{"compound": "ScIr3H", "space_group": "Pm-3m", "method": "r2SCAN", "ρ [g/cm^3]": 16.52, "formation energy ΔEcp relative to the most competing phases [meV/atom]": 98, "cohesive energy (E_coh) [eV/atom]": 6.04, "total density of states (TDOS) at EF [per eV per atom]": 0.60}
{"compound": "TlAgBi₂SnSe₃S₂", "space_group": "R3m", "method": "r²SCAN+rVV10", "ρ [g/cm^3]": 7.37, "formation energy ΔEcp relative to the most competing phases [meV/atom]": 29, "cohesive energy (E_coh) [eV/atom]": 3.25}
{"compound": "LiAuAl₂", "space_group": "Fm-3m", "method": "r2SCAN", "ρ [g/cm^3]": 7.19, "formation energy ΔEcp relative to the most competing phases [meV/atom]": 95, "cohesive energy (E_coh) [eV/atom]": 3.43, "total density of states (TDOS) at EF [per eV per atom]": 0.17}
{"compound": "CsHg₃Cd₃GeAs₃Se₁₂", "space_group": "R3", "method": "r²SCAN+rVV10", "ρ [g/cm^3]": 5.83, "formation energy ΔEcp relative to the most competing phases [meV/atom]": 14, "cohesive energy (E_coh) [eV/atom]": 2.74}
{"compound": "TlCuO", "space_group": "P2₁2₁2₁", "method": "r²SCAN+U", "ρ [g/cm^3]": 7.85, "formation energy ΔEcp relative to the most competing phases [meV/atom]": 35}
{"compound": "Ag₄Bi₂O₅", "space_group": "Pnna", "method": "r²SCAN+rVV10", "ρ [g/cm^3]": 8.54, "formation energy ΔEcp relative to the most competing phases [meV/atom]": 258, "cohesive energy (E_coh) [eV/atom]": 3.36}
{"compound": "Ca₂GaSiAs", "space_group": "P6₃/mmc", "method": "HSE06", "ρ [g/cm^3]": 3.41, "formation energy ΔEcp relative to the most competing phases [meV/atom]": 53}
{"compound": "(ClF2)(AsF6)", "space_group": "C2/c", "method": "r²SCAN+rVV10", "ρ [g/cm^3]": 3.15, "formation energy ΔEcp relative to the most competing phases [meV/atom]": -53, "cohesive energy (E_coh) [eV/atom]": 2.84, "experiment": "(ClF2)(AsF6) (monoclinic): density 2.874 g/cm³ (single crystal, X-ray density, single-crystal X-ray diffraction)"}
{"compound": "Li₃Nd₂Te₁₂Se₂", "space_group": "P-4m2", "method": "vdW-DF3-opt2", "ρ [g/cm^3]": 6.05, "total density of states (TDOS) at EF [per eV per atom]": 0.318}
{"compound": "YMo(BO₃)₂", "space_group": "R-3", "method": "r2SCAN", "ρ [g/cm^3]": 4.59, "cohesive energy (E_coh) [eV/atom]": 6.67}
{"compound": "Fe2AlSi3", "space_group": "P21/c", "method": "r2SCAN", "ρ [g/cm^3]": 4.77, "formation energy ΔEcp relative to the most competing phases [meV/atom]": 87, "cohesive energy (E_coh) [eV/atom]": 4.68}
{"compound": "TiAg₇Cd₃Al₃B₄", "space_group": "P3m1", "method": "r2SCAN", "ρ [g/cm^3]": 7.88, "formation energy ΔEcp relative to the most competing phases [meV/atom]": 71, "cohesive energy (E_coh) [eV/atom]": 3.70, "total density of states (TDOS) at EF [per eV per atom]": 0.28}